{"compound": "SrAuBi", "space_group": "#216", "method": "BEEF-vdW", "average DOS within approximately ±0.2 eV of the Fermi level [states/eV per atom]": 0.115}